DFT results

At the rev-vdW-DF2//r2SCAN+rVV10 level, the reaction Sn* + 4 F* + iPrOH(g) → Sn vacancy + SnF3(OiPr)(g) + HF(g) at a top Sn atom (originally bonded to 5 O and 1 F) on fluorinated (110) face of rutile-phase SnO2 carrying 9.3 fluorine atoms per square nanometer (in-plane supercell area: 1.29 nm2) (remark: r2SCAN+rVV10 missed its lab check on which materials etch; sensitive to the slab's thickness) shows an overall reaction energy per removed atom of 4.78 eV. At the ωB97M-V//r2SCAN+rVV10 level, the etch reaction SnF4(s) + 2 Hdmae(g) → SnF2(dmae)2(g) + 2 HF(g) (dmae = 2-dimethylaminoethoxide) of bulk SnF4 [I4/mmm] (remark: only r2SCAN+rVV10 has a lab check's verdict) shows an overall reaction energy per removed atom of 0.66 eV. At the RPBE//r2SCAN+rVV10 level, the etch reaction CuCl(s) + CO(g) → CuCl(CO)(g) of bulk solid CuCl [F-43m] (remark: only r2SCAN+rVV10 has a lab check's verdict) shows an overall reaction energy per removed atom of -0.60 eV. According to RPBE//r2SCAN+rVV10, the reaction Ga* + 3 F* + 2 HBr(g) → Ga vacancy + GaFBr2(g) + 2 HF(g) at a top Ga atom (originally bonded to 5 F) on fivefold site on the (01-12) surface of GaF3 (in-plane supercell area: 2.01 nm2) (remark: r2SCAN+rVV10 missed its lab check on which materials etch) has an overall reaction energy per removed atom of 1.23 eV.